{"compound": "the Ni vacancy on Ni-terminated δ-Ni2Si(100)", "system": "ideal cut, lowest-energy termination", "method": "r²SCAN", "remark": "this method missed its lab check on pure metals' adatoms", "migration barrier (along [010]) [eV]": 1.08, "activation energy of diffusion, formation plus migration (along [010], stoichiometric crystal at 300 °C) [eV]": 1.23}
{"compound": "MgO", "space_group": "Fm-3m", "system": "Cu migration by the interstitial mechanism, path: the lowest for long-range travel, charge +1", "method": "GGA-PBEsol", "remark": "not checked against measurements", "migration barrier [eV]": 0.19, "migration volume (positive if pressure raises the barrier) [Å³]": 1.2, "slope of the migration barrier with tensile biaxial strain in the (001) plane (minimum over orientations) [meV/%]": -215, "slope of the migration barrier with tensile biaxial strain in the (001) plane (maximum over orientations) [meV/%]": 84, "slope of the migration barrier with tensile strain under uniaxial stress along [110] (minimum over orientations) [meV/%]": -152, "slope of the migration barrier with tensile strain under uniaxial stress along [110] (maximum over orientations) [meV/%]": 39}
{"compound": "Ti5Si3 (pentatitanium trisilicide)", "space_group": "P63/mcm, hexagonal", "system": "Ru hopping between interstitial positions", "method": "optB86b-vdW on r²SCAN geometries", "remark": "not checked against measurements", "migration barrier (along [001]) [eV]": 0.38, "migration barrier (in all three dimensions) [eV]": 3.12, "solution energy at the highest saddle (against bulk Ru) [eV]": 1.40}
{"compound": "atomic Ti adsorbed on the Si/Ti-terminated (110) facet of TiSi (structure type FeB)", "system": "ideal truncation of the bulk crystal", "method": "GGA-PBEsol", "remark": "the same calculation in r2SCAN missed its lab check on pure metals' adatoms; a lower path may exist; uses lower magnetic states in which it wasn't relaxed; another, rearranged cut of this plane is lower; this ideal face wouldn't be stable in equilibrium", "migration barrier (across [001]) [eV]": 2.53, "activation energy of diffusion, formation plus migration (across [001], stoichiometric crystal at 300 °C) [eV]": 3.44}
{"compound": "Al3Lu", "space_group": "Pm-3m, cubic", "system": "Al vacancy", "method": "RPBE", "remark": "the same calculation in r2SCAN missed its lab check on diffusion in compounds", "migration barrier [eV]": 0.76, "activation energy of diffusion, formation plus migration (stoichiometric crystal at 300 °C) [eV]": 1.88}
{"compound": "CaSi2 (calcium disilicide)", "space_group": "R-3m, rhombohedral", "system": "Ca vacancy", "method": "GGA-PBEsol", "remark": "the same calculation in r2SCAN missed its lab check on diffusion in compounds", "migration barrier (in the basal plane) [eV]": 1.14, "activation energy of diffusion, formation plus migration (in the basal plane, stoichiometric crystal at 300 °C) [eV]": 2.18}
{"compound": "diffusion of the interstitial H along the Σ5 (210)[001] symmetric tilt grain boundary in CsCl-type NiAl", "method": "RPBE", "remark": "not checked against measurements", "migration barrier (along [001]) [eV]": 0.38, "migration barrier (along [1-20]) [eV]": 0.80, "migration barrier in the easiest direction minus the bulk's [eV]": -0.11, "migration barrier in the easiest direction minus the bulk's, plus the segregation energy [eV]": -0.73}
{"compound": "Ta (tantalum)", "space_group": "Im-3m, cubic", "system": "vacancy-mediated Cu diffusion, replacing tantalum, with a tantalum-site vacancy as its partner", "method": "r²SCAN", "remark": "not checked against measurements", "migration barrier (in all three dimensions) [eV]": 1.17, "top of the highest hop in which the guest moves (above the lowest guest-vacancy pair) [eV]": 1.17, "solute-vacancy binding energy (positive if they attract) [eV]": 0.41}